Calculated properties

compound & symmetry & method & remark & result \\
\hline
BrC$_2$Gd$_2$Mn & Amm2, no. 38 & r2SCAN+rVV10 & - & calculated density 7.20 g/cm³; cohesive energy E$_c$ 5.55 eV/atom; electronic density of states at the Fermi level N(E$_F$) 0.387 per eV per atom \\
CuF$_4$Na & Cmc2$_1$, no. 36 & r2SCAN & - & magnetic moment 0.00 Bohr magnetons per atom \\
C$_2$Cl$_4$N$_2$S & P2$_1$/m, no. 11 & r2SCAN+D4 & - & formation energy 0.02 eV/atom \\
TlTcCl4 & C2/m & r2SCAN & - & calculated density 4.89 g/cm³; energy relative to the most stable decomposition products 79 meV per atom; cohesive energy E$_c$ 3.28 eV/atom \\
La$_2$NiO$_6$Rh & P2$_1$/c, no. 14 & r2SCAN & the magnetic order is undecided & magnetic moment 0.30 Bohr magnetons per atom \\
Ag7Fe2O2Cl9 & Immm & r2SCAN+U+rVV10 & - & formation energy -0.82 eV/atom \\
Br$_2$CuO$_2$Sr$_2$ & I4/mmm, no. 139 & r2SCAN & - & calculated density 5.03 g/cm³; energy relative to the most stable decomposition products -27 meV per atom; cohesive energy E$_c$ 4.45 eV/atom \\
CuMn2Ti2O6(OH)4 & P21/c & PBE0 & - & calculated band gap 4.18 eV \\